Calculated properties

formula  system  method  Ba–O(carboxyl) bond length [Å]  distance from Ba to the nearest coordinated water oxygen [Å]  Ba–H2O bond length (max) [Å]
aqueous-phase [Ba(C2O4)(H2O)8]  tricapped trigonal prismatic, singlet, ligand bound by 1 carboxyl O; ligand, in any protonation state: oxalate  B3LYP-D4/C-PCM with no outer waters  2.772  2.820  2.974